r2SCAN-D4//PBE0-D3(BJ) run on gas-phase reaction Ir(Me-amd)(chd) + H2 → IrH(chd) + HMe-amd, Me-amd: N,N'-dimethylacetamidinato, chd: 1,3-cyclohexadiene (remark: not checked against measurements) finished: ΔH(298 K) of reaction = 139.6 kJ mol⁻¹
optB88-vdW//PBE0-D3(BJ) run on gas-phase reaction CH2NH → HCN + H2 (remark: not checked against measurements) finished: enthalpy change for the reaction at 298 K = 44.4 kJ mol⁻¹
ωB97M-V//ωB97X-D3(BJ) run on the gas-phase ligand exchange BBr3 + Si2H6 → BHBr2 + SiH3SiH2Br (remark: not checked against measurements) finished: molar reaction enthalpy ΔrH at T = 298 K = -23.3 kJ mol⁻¹, ΔrG(100 °C, 1 bar) = -32.5 kJ mol⁻¹, ΔrG(200 °C, 1 bar) = -34.7 kJ mol⁻¹, ΔrG(300 °C, 1 bar) = -36.8 kJ mol⁻¹, ΔrG(400 °C, 1 bar) = -38.9 kJ mol⁻¹
ωB97M-V//PBE0-D3(BJ) run on gas-phase reaction Zr(MeCp)(OiPr)3 → Zr(MeCp)H(OiPr)2 + Me2CO (remark: not checked against measurements) finished: ΔH(298 K) of reaction = 203.4 kJ mol⁻¹, Gibbs free energy change of the reaction at 298 K and 1 bar = 150 kJ mol⁻¹, Gibbs free energy change of the reaction at 500 K and 1 bar = 112 kJ mol⁻¹, Gibbs free energy change of the reaction at 700 K and 1 bar = 74 kJ mol⁻¹
rev-vdW-DF2//PBE0-D3(BJ) run on the gas-phase reaction Al(N(CH3)2)(CH3)2 → AlH(CH3)2 + CH3NCH2 (remark: the same calculation in ωB97M-V missed its lab check) finished: enthalpy change for the reaction at 298 K = 178.4 kJ mol⁻¹
PBE0-D3(BJ)//ωB97X-D3(BJ) run on BCl₃ + Si₂H₆ → BHCl₂ + SiH₃SiH₂Cl (gas-phase ligand exchange) (remark: not checked against measurements) finished: molar reaction enthalpy ΔrH at T = 298 K = -9.8 kJ mol⁻¹
ωB97M-V//PBE0-D3(BJ) run on the gas-phase reaction Ti(NEtMe)(OMe)3 → TiH(OMe)3 + MeN=CHMe (remark: not checked against measurements) finished: ΔH(298 K) of reaction = 158.9 kJ mol⁻¹, Gibbs free energy change of the reaction at 298 K and 1 bar = 109 kJ mol⁻¹, Gibbs free energy change of the reaction at 500 K and 1 bar = 73 kJ mol⁻¹, Gibbs free energy change of the reaction at 700 K and 1 bar = 36 kJ mol⁻¹
ωB97M(2)//PBE0-D3(BJ) run on the gas-phase reaction Rh(acac)(C2H4)2 + NH3 → Rh(NH2)(C2H4)2 + Hacac, acac: acetylacetonato (remark: not checked against measurements) finished: ΔH(298 K) of reaction = 180.8 kJ mol⁻¹